Computed values

Within r²SCAN, SrPdIn3Ga (Cm) (-1.5% uniaxial strain along [010]) is found to have a near-Fermi-level density of states (DOS, window half-width ≈ 0.4 eV) of 0.368 states/eV per atom. Within r²SCAN, ordered Hf₀.₅Ti₀.₅Pd₂ (#65) is found to have a near-Fermi-level density of states (DOS, window half-width ≈ 0.4 eV) of 0.563 states/eV per atom. Within r²SCAN+rVV10, In₂PdNi (#25) (+1% biaxial strain in the (001) plane, other dimensions held) is found to have a near-Fermi-level density of states (DOS, window half-width ≈ 0.4 eV) of 0.399 states/eV per atom, a strain energy per atom of 3.114 meV atom⁻¹ and a ⟨σ∥⟩ (tension positive) of 2.943 GPa. Within PBEsol, CrZrSi₄C₆ (#25) (-3% uniaxial strain along [001], other dimensions held) is found to have a near-Fermi-level density of states (DOS, window half-width ≈ 0.4 eV) of 0.248 states/eV per atom, a largest atomic spin magnetic moment of 0.000 Bohr magnetons, a strain energy per atom of 10.71 meV atom⁻¹ and a σ_uniaxial (tensile > 0) of -10.23 GPa.